compound, symmetry, case, theory, remark, average in-plane stress (tensile positive) [GPa]
CaOF, "C2/m, No. 12", +2.4% (001) biaxial strain, PBEsol, -, 3.199
Ni2Ag2In5Bi, P3m1, -3% biaxial strain in the (0001) plane, r²SCAN+rVV10, -, -3.337
Mn2Fe3Ni2, "I4mm, No. 107", -2% (110) biaxial strain, PBEsol, doubtful, -5.631
S, P21/c, "-3.6% biaxial strain in the (100) plane, other dimensions held", r²SCAN+D3(BJ), -, -1.344
Ba3Sc4O9, "R-3, No. 148", -1% (0001) biaxial strain, PBEsol, -, -2.982
calcium orthostannate (Ca2SnO4), "Pbam, No. 55", "(100) in-plane biaxial strain of +3%, no out-of-plane cell relaxation", r²SCAN, -, 8.330
CrAl, Fd-3m, +1.5% biaxial strain in the (110) plane, PBEsol, -, 3.677
CoPd2Zn, "P4mm, No. 99", "(001) in-plane biaxial strain of +1.5%, no out-of-plane cell relaxation", r²SCAN, -, 4.929
GaAlBi2, "Pmm2, No. 25", "(001) in-plane biaxial strain of +3%, no out-of-plane cell relaxation", r²SCAN, -, 2.588
Ru2FeAl, "Fm-3m, No. 225", -1.6% (110) biaxial strain, r²SCAN, not the ground state, -8.352
IrMn, "P4/mmm, No. 123", +0.5% (001) biaxial strain, LDA, -, 2.638
Ta2Co2Al, "P4/mbm, No. 127", +1.5% (001) biaxial strain, PBEsol, -, 3.652